Computed values

crystal & space group & case & method & remark & result \\
\hline
trigonal Cd3STe2 & P3m1, #156 & substitutional Ag impurity at the Cd site (next to 1 S and 3 Te), dopant: Ag, 8.33% & r2SCAN & - & length of lattice vector a 4.431 Å; cell parameter along the c axis 11.07 Å; mean dopant–neighbour distance over the 4 closest atoms 2.696 Å; lattice volume change on a per-atom basis -1.242 % \\
monoclinic PdTa2S6 & C2/m, #12 & substitutional Br impurity at the S site (site 2 of 3), on 1 of 18 sublattice sites & r2SCAN+D3(BJ) & - & length of lattice vector a 12.01 Å; b-axis lattice constant 3.284 Å; cell parameter along the c axis 10.09 Å; mean dopant–neighbour distance over the 3 closest atoms 2.639 Å; lattice volume change on a per-atom basis 1.984 % \\
tetragonal CuNiCo & P4/nmm, #129 & - & EAM (force field) & - & compression modulus 147 GPa \\
rhombohedral Pt3Mg4 & R-3m, #166 & (0001) surface plane, 21.2 Å thick film & WC & doubtful: it includes the strain energy of another functional's geometry & E_surf 0.97 J m-2 \\
Ti4Nb4Si5Ge3 & Pm & neutral Nb vacancy (next to 2 Ge, 2 Nb, 6 Si and 2 Ti), 32-atom cell & HSEsol & - & density of states within about 0.4 eV of the Fermi energy 0.431 states/eV per atom \\
orthorhombic RhCr & Cmmm, #65 & (100) surface plane, 11.4 Å thick film & MACE-MPA-0 (machine-learned potential) & - & E_surf 2.46 J m-2 \\
monoclinic Ga3In5Te4Se4 & Cm, #8 & sheet, layer number N = 1 & rVV10 & doubtful & EA 4.50 eV \\
monoclinic Sn2GeS2Se4 & C2/m, #12 & sheet, 2L & r2SCAN+D3(BJ)-ATM & - & ionization potential 6.23 eV \\